Calculated properties

Compound	Space group	Functional	Remark	E_form [eV/atom]
HgZn2S3	Imm2	r2SCAN meta-GGA	-	-0.71
CdPd3	P6_3/mmc	optB86b-vdW	-	-0.24
Hf3Ir5	Pbam	BEEF-vdW	doubtful: it includes the strain energy of another functional's geometry	-0.89
Pd2InGa	P4/mmm	DFT (PBEsol)	-	-0.57
RuCo2Ag	P3m1	r2SCAN meta-GGA	-	0.32
AsBaO6V	P312	HSE06 hybrid DFT	-	-2.18
GeP6Si2Zn3	C2	r2SCAN-L	doubtful: it includes the strain energy of another functional's geometry	-0.30
TiAgCuAl	P4mm	r2SCAN meta-GGA	-	-0.16